DFT results

Formula & Symmetry & Method & Remark & Result \\
\hline
Sr2MnSbO6 & I4/m & r2SCAN meta-GGA & with a line 82% as strong at 296 cm⁻¹ & phonon frequency with the largest IR intensity 622 1/cm \\
hexagonal RbSc(SeO₃)₂ & No. 186 & r2SCAN meta-GGA & - & G 24 GPa; modulus of elasticity 61 GPa \\